SOGGA predicts that a (100) slab of AlCu8 (thickness ≈ 8 Å, indexed as {110} in the underlying cubic cell, Co substituted for the outermost Cu) has a workfunction of 4.48 eV. r2SCAN predicts that Ni3AgCu2O6 (C2/m, monoclinic) has a ρ_calc of 6.598 g cm⁻³, a nearest-neighbor distance averaged over all atoms of 1.878 Å, a length of lattice vector a of 5.064 Å, a cell length b of 8.705 Å, a c of 6.000 Å and an angle between the a and c axes of the conventional cell of 105.2 °. PBEsol gives LaIr2Zn2B (P4/mmm) an electronic density of states near the Fermi level (within about 0.4 eV) of 0.297 states/eV per atom. r2SCAN predicts that a 2D slab of 4H-AgI (P63mc, hexagonal) (4L) has an orientationally averaged effective hole mass (harmonic average) of 0.531 mₑ. PBEsol gives AuYO (P4/nmm, tetragonal) a bulk elastic modulus of 99 GPa. r2SCAN gives a neutral Va_S center (next to 1 Mo and 2 Nb) in a sheet of NbMoVS6 (cell size N_atoms = 27) an out-of-plane distance between the outermost atoms of 3.227 Å, an average outward relaxation of the first-neighbor shell around the defect of -0.030 Å and a largest host-atom relaxation distance of 0.096 Å. LDA predicts that a neutral La_Y center in AlGaYLa (F-43m, cubic) (cell size N_atoms = 32) has an electronic density of states near the Fermi level (within about 0.4 eV) of 0.577 states/eV per atom. r2SCAN+rVV10 predicts that Mo3TiS2Te6 (P3m1, trigonal) has an electronic density of states near the Fermi level (within about 0.4 eV) of 0.259 states/eV per atom. HSE06 gives an In_Zn center in ZnSr2Ba (C2/m, monoclinic) (substitution level 1/8) an electronic density of states near the Fermi level (within about 0.4 eV) of 0.855 states/eV per atom. r2SCAN+SOC gives Ti5AlPb2 (I4/mcm) an electronic density of states near the Fermi level (within about 0.4 eV) of 1.044 states/eV per atom. r2SCAN predicts that a neutral O_i center in CuSr2P2O8 (C2/m, monoclinic) (cell size N_atoms = 26) (remark: not the ground state) has a computed maximum bandgap in the neighbourhood of the Fermi energy of 2.673 eV and a computed occupied-unoccupied gap of 1.327 eV. PBEsol predicts that an As_Sn center in Sn2La5O12 (C2/m, monoclinic) (substitution level 1/4) has a substitution energy of -0.87 eV.